At the transition-state theory on rev-vdW-DF2//r2SCAN+rVV10 level, the reaction SiCl2(g) → SiCl2* (addition to dangling bonds; the Si atom bridges the two sites) at the two atoms of one dimer (bare Si and bare Si) on otherwise H-saturated Si(001)(2×1) (surface supercell of 2.36 nm²) (remark: r2SCAN+rVV10 missed its lab check on barriers; a lower path may exist) shows a log10 k (s⁻¹) for barrier crossing from the adsorbed state, 400 °C of 6.6, a log10 k (s⁻¹) for barrier crossing from the adsorbed state, 600 °C of 7.9, a log10 k (s⁻¹) for barrier crossing from the adsorbed state, 800 °C of 8.7 and a log10 k (s⁻¹) for barrier crossing from the adsorbed state, 1000 °C of 9.3.
According to transition-state theory on ωB97M-V//r2SCAN+rVV10, the reaction O-H* + (O)2SiHCl* → (O)3SiH* + HCl (later ligand exchange; following O-H* + SiHCl3 → O-SiHCl2* + HCl and then O-H* + O-SiHCl2* → (O)2SiHCl* + HCl; the grafted Si is bonded to two O of the surface) on amorphous SiO2 with 4.1 OH/nm² (surface supercell of 1.45 nm²) (remark: r2SCAN+rVV10 missed its lab check on barriers; may be largely strain; one patch of a glass that a learned potential made) has a log k (base 10, s⁻¹), 100 °C of -16.4, a log k (base 10, s⁻¹), 200 °C of -10.3, a log k (base 10, s⁻¹), 300 °C of -6.4 and a log k (base 10, s⁻¹), 400 °C of -3.6.